DFT results

PbMgSnS3 [P3m1] was studied in MACE-MPA-0 (machine-learned potential), where its elastic constant C44 equals 36.75 GPa, its Poisson's ratio (Voigt–Reuss–Hill average) equals 0.306, its polycrystalline longitudinal elastic wave velocity vl equals 4.105 km/s, its aggregate shear-wave velocity VS equals 2.170 km/s and its θD from elastic constants equals 252.7 K.

CsK2LaI6 [R3] was studied in LDA, where its elastic constant C44 equals 3.84 GPa, its maximum phonon frequency at Γ (simulation cell) equals 145.6 1/cm, its Poisson's ratio (Voigt–Reuss–Hill average) equals 0.386, its polycrystalline longitudinal elastic wave velocity vl equals 1.875 km/s, its aggregate shear-wave velocity VS equals 0.807 km/s and its θD from elastic constants equals 75.33 K.

Within PET-MAD-S 1.6 (machine-learned potential), ZrSn3S6Se2 [R-3m] is found to have an elastic constant C44 of 24.28 GPa, a Poisson's ratio (Voigt–Reuss–Hill average) of 0.251, a polycrystalline longitudinal elastic wave velocity vl of 4.134 km/s, an aggregate shear-wave velocity VS of 2.385 km/s and a θD from elastic constants of 270.7 K.

RbY2CsS4 [P-6m2] was studied in PET-OMAD-S (machine-learned potential), where its elastic constant C44 equals 27.87 GPa, its Poisson's ratio (Voigt–Reuss–Hill average) equals 0.239, its polycrystalline longitudinal elastic wave velocity vl equals 4.506 km/s, its aggregate shear-wave velocity VS equals 2.638 km/s and its θD from elastic constants equals 290.0 K.

Within PBEsol, MnZn3Se4 [P-42m] is found to have an elastic constant C44 of 31.78 GPa, a maximum phonon frequency at Γ (simulation cell) of 246.6 1/cm, a largest atomic spin magnetic moment of 4.165 μB, a Poisson's ratio (Voigt–Reuss–Hill average) of 0.333, a polycrystalline longitudinal elastic wave velocity vl of 4.249 km/s and an aggregate shear-wave velocity VS of 2.128 km/s.

Within PET-OMAD-S (machine-learned potential), IrPt [P4/nmm] is found to have an elastic constant C44 of 128.2 GPa, a Poisson's ratio (Voigt–Reuss–Hill average) of 0.311, a polycrystalline longitudinal elastic wave velocity vl of 4.663 km/s, an aggregate shear-wave velocity VS of 2.444 km/s and a θD from elastic constants of 333.5 K.

V2FePd5 [I4/mmm] was studied in SevenNet-0 (machine-learned potential), where its elastic constant C44 equals 58.09 GPa, its Poisson's ratio (Voigt–Reuss–Hill average) equals 0.381, its polycrystalline longitudinal elastic wave velocity vl equals 4.725 km/s, its aggregate shear-wave velocity VS equals 2.069 km/s and its θD from elastic constants equals 285.5 K.

Sc2O2S [P-3m1] was studied in PET-OMAD-S (machine-learned potential), where its elastic constant C44 equals 92.03 GPa, its Poisson's ratio (Voigt–Reuss–Hill average) equals 0.277, its polycrystalline longitudinal elastic wave velocity vl equals 7.942 km/s, its aggregate shear-wave velocity VS equals 4.414 km/s and its θD from elastic constants equals 618.8 K.

In2GaAl3N6 [P31m] was studied in SevenNet-l3i5 (machine-learned potential), where its elastic constant C44 equals 70.19 GPa, its Poisson's ratio (Voigt–Reuss–Hill average) equals 0.288, its Vickers hardness predicted by an empirical model equals 12.04 GPa, its polycrystalline longitudinal elastic wave velocity vl equals 7.216 km/s, its aggregate shear-wave velocity VS equals 3.939 km/s and its θD from elastic constants equals 563.5 K.

NbRuSi2 [P4/nmm] was studied in PET-OMat-S (machine-learned potential), where its elastic constant C44 equals 107.2 GPa, its Poisson's ratio (Voigt–Reuss–Hill average) equals 0.252, its polycrystalline longitudinal elastic wave velocity vl equals 6.409 km/s, its aggregate shear-wave velocity VS equals 3.690 km/s and its θD from elastic constants equals 492.6 K.

CdRuPdIn [F-43m] was studied in PBEsol, where its elastic constant C44 equals 94.45 GPa, its Poisson's ratio (Voigt–Reuss–Hill average) equals 0.326, its polycrystalline longitudinal elastic wave velocity vl equals 4.707 km/s, its aggregate shear-wave velocity VS equals 2.389 km/s and its θD from elastic constants equals 314.2 K.

ZnSnPAs [R3m] was studied in PBEsol, where its elastic constant C44 equals 24.78 GPa, its Poisson's ratio (Voigt–Reuss–Hill average) equals 0.278, its polycrystalline longitudinal elastic wave velocity vl equals 4.540 km/s, its aggregate shear-wave velocity VS equals 2.518 km/s and its θD from elastic constants equals 291.3 K.

Within PET-OMAD-S (machine-learned potential), Sc2Tl2SSe3 [P3m1] is found to have an elastic constant C44 of 26.17 GPa, a Poisson's ratio (Voigt–Reuss–Hill average) of 0.273, a polycrystalline longitudinal elastic wave velocity vl of 3.549 km/s, an aggregate shear-wave velocity VS of 1.982 km/s and a θD from elastic constants of 227.2 K.

Within vdW-DF-C09, Sc2RuNi [Fm-3m] is found to have an elastic constant C44 of 67.45 GPa, a Poisson's ratio (Voigt–Reuss–Hill average) of 0.306, a polycrystalline longitudinal elastic wave velocity vl of 5.900 km/s, an aggregate shear-wave velocity VS of 3.118 km/s and a θD from elastic constants of 416.2 K.

PtIrSi [F-43m] was studied in LDA, where its elastic constant C44 equals 69.20 GPa, its Poisson's ratio (Voigt–Reuss–Hill average) equals 0.335, its polycrystalline longitudinal elastic wave velocity vl equals 5.083 km/s, its aggregate shear-wave velocity VS equals 2.533 km/s and its θD from elastic constants equals 345.5 K.

Within PBEsol, MgHg4Se2Te3 [I-4m2] is found to have an elastic constant C44 of 16.83 GPa, a Poisson's ratio (Voigt–Reuss–Hill average) of 0.368, a polycrystalline longitudinal elastic wave velocity vl of 2.917 km/s, an aggregate shear-wave velocity VS of 1.333 km/s and a θD from elastic constants of 140.9 K.

Within PBEsol, FeNbF6 [Fm-3m] is found to have an elastic constant C44 of 13.69 GPa, a largest atomic spin magnetic moment of 3.454 μB, a Poisson's ratio (Voigt–Reuss–Hill average) of 0.349, a polycrystalline longitudinal elastic wave velocity vl of 6.025 km/s, an aggregate shear-wave velocity VS of 2.901 km/s and a θD from elastic constants of 385.8 K.

Within PBEsol, TaTiW2 [Fm-3m] is found to have an elastic constant C44 of 72.17 GPa, a Poisson's ratio (Voigt–Reuss–Hill average) of 0.361, a polycrystalline longitudinal elastic wave velocity vl of 4.616 km/s, an aggregate shear-wave velocity VS of 2.151 km/s and a θD from elastic constants of 285.8 K.

Within PET-MAD-S 1.6 (machine-learned potential), CuPdAs [P4/nmm] (remark: doubtful: the cell is unstable against strain in DFT) is found to have an elastic constant C44 of 2.19 GPa and a Poisson's ratio (Voigt–Reuss–Hill average) of 0.448.

Pt2Zn4AlSi [P-6m2] was studied in SevenNet-l3i5 (machine-learned potential), where its elastic constant C44 equals 15.10 GPa, its Poisson's ratio (Voigt–Reuss–Hill average) equals 0.428, its polycrystalline longitudinal elastic wave velocity vl equals 4.095 km/s, its aggregate shear-wave velocity VS equals 1.453 km/s and its θD from elastic constants equals 196.4 K.

MgHgSnPbP4 [I-4] was studied in PBEsol, where its elastic constant C44 equals 34.50 GPa, its maximum phonon frequency at Γ (simulation cell) equals 362.3 1/cm, its formation energy referenced to the I-4 phases of MgHgSn2P4 and MgHgPb2P4 equals 0.606 meV/atom, its Poisson's ratio (Voigt–Reuss–Hill average) equals 0.312, its polycrystalline longitudinal elastic wave velocity vl equals 4.119 km/s and its aggregate shear-wave velocity VS equals 2.154 km/s.

Within MACE-MPA-0 (machine-learned potential), Sr2Ag2CoO2S2 [I4/mmm] is found to have an elastic constant C44 of 26.91 GPa, a Poisson's ratio (Voigt–Reuss–Hill average) of 0.272, a polycrystalline longitudinal elastic wave velocity vl of 4.133 km/s, an aggregate shear-wave velocity VS of 2.314 km/s and a θD from elastic constants of 294.4 K.

AlNiF6 [R-3] was studied in PET-OMat-S (machine-learned potential) (remark: doubtful: the cell is unstable against strain in DFT), where its elastic constant C44 equals 75.79 GPa, its Poisson's ratio (Voigt–Reuss–Hill average) equals 0.108, its polycrystalline longitudinal elastic wave velocity vl equals 5.804 km/s, its aggregate shear-wave velocity VS equals 3.847 km/s and its θD from elastic constants equals 555.2 K.

Within PET-MAD-S 1.6 (machine-learned potential), TaCu5 [P4/mmm] (remark: doubtful: it relaxed to a cell whose proportions differ from the given one's by over 8%) is found to have an elastic constant C44 of 100.3 GPa, a Poisson's ratio (Voigt–Reuss–Hill average) of 0.377, a polycrystalline longitudinal elastic wave velocity vl of 4.340 km/s, an aggregate shear-wave velocity VS of 1.932 km/s and a θD from elastic constants of 278.8 K.